CsRbPdBr5Cl (Imm2) / DFT-PBEsol / mixing energy relative to CsRbPdCl6 and CsRbPdBr6 in the F-43m structure: 1.946 meV/atom